DFT results

Q: What does r²SCAN give for BeCdSi2P4 [I-4] (on the lattice of BeZnSi2P4)?
A: The mean distance to the nearest neighbour is 2.215 Å and the mean distance from the Cd site to its 4 nearest neighbours is 2.451 Å.

Task: estimate the PBEsol result for Mg2La [Fd-3m] (in the Mg2Y lattice).
Answer: mean distance to the nearest neighbour 3.167 Å and mean distance from the La site to its 16 nearest neighbours 3.551 Å

Q: What does HSE06 give for Na4BaSb2 [R-3m] (in the Na4BaAs2 lattice)?
A: The mean distance to the nearest neighbour is 3.040 Å and the mean distance from the Sb site to its 10 nearest neighbours is 3.223 Å.

Q: What does PBEsol give for NdNi4In [F-43m] (in the NdNi4Cd lattice)?
A: The mean distance to the nearest neighbour is 2.590 Å and the mean distance from the In site to its 16 nearest neighbours is 2.919 Å.

Task: estimate the r²SCAN result for stannite copper cadmium tin selenide (+4.5% [001] uniaxial strain, lateral dimensions fixed).
Answer: mean distance to the nearest neighbour 2.510 Å, shortest distance from Cd to its first shell of neighbours 2.695 Å and longest distance from Cd to its first shell of neighbours 2.695 Å

Q: What does r²SCAN give for KNbSe2 [P63/mmc] (on the lattice of KNbS2)?
A: The mean distance to the nearest neighbour is 2.685 Å and the mean distance from the Se site to its 3 nearest neighbours is 2.574 Å.

Task: estimate the r2SCAN+rVV10 result for molybdenum(IV) telluride (MoTe2) [P-6m2] (+3% biaxial (0001) strain at constant perpendicular cell length).
Answer: mean distance to the nearest neighbour 2.746 Å, shortest distance from Mo to its first shell of neighbours 2.746 Å and longest distance from Mo to its first shell of neighbours 2.746 Å

Task: estimate the r²SCAN result for Hg2SeTe [P3m1] (+2.25% uniaxial strain along [1-100], other dimensions held).
Answer: mean distance to the nearest neighbour 2.753 Å, shortest distance from Se to its first shell of neighbours 2.691 Å and longest distance from Se to its first shell of neighbours 2.767 Å

Task: estimate the HSE06+D3 result for LaFBr2 [P63/mmc] (+1.5% [11-20] uniaxial strain, lateral dimensions fixed).
Answer: mean distance to the nearest neighbour 2.767 Å, shortest distance from F to its first shell of neighbours 2.427 Å and longest distance from F to its first shell of neighbours 2.456 Å

Task: estimate the PBEsol result for Ta2WO8 [Cm] (+2.25% biaxial strain in the (001) plane, other dimensions held).
Answer: mean distance to the nearest neighbour 1.923 Å

Q: What does r2SCAN+D3(BJ) give for Y4Se3SCl4 [Fmm2] (sheared by +0.75% between the [100] and [001] axes)?
A: The mean distance to the nearest neighbour is 2.705 Å, the shortest distance from Y to its first shell of neighbours is 2.654 Å and the longest distance from Y to its first shell of neighbours is 2.865 Å.

Q: What does r²SCAN give for Ag4IrCu [I422] (in the Mg4IrCu lattice)?
A: The mean distance to the nearest neighbour is 2.715 Å and the mean distance from the Ag site to its 15 nearest neighbours is 3.134 Å.